DFT results

Calculations on MnFeZn6 (P4/mmm, No. 123) with r²SCAN (remark: metallic, and in good metals electrons carry most of the heat) yield a bulk over shear modulus of 2.08, a longitudinal sound speed of 4.76 km/s, a transverse sound speed of 2.57 km/s, a mean sound speed of 2.87 km/s, a Debye temperature of 360 K and a minimum lattice thermal conductivity of 0.98 W/(m K). Calculations on Li4Ba2SrAs4 (Immm) with r²SCAN yield a formation energy of -1.12 eV/atom. Calculations on Ac2CuCoO6 (C2/m) with r2SCAN+U yield an energy above hull of 0.0 meV/atom, a density of 9.17 g/cm³ and a formation energy with spin-orbit coupling of -2.452 eV/atom. Calculations on TaNb2Mo (I4/mmm, No. 139) with r²SCAN yield a field gradient Vzz (Mo) of -0.88 ×10²¹ V/m², a field gradient's asymmetry (Mo) of 0.00, a quadrupole coupling size (Mo) of 0.466 MHz and a highest NQR line (Mo) of 0.140 MHz.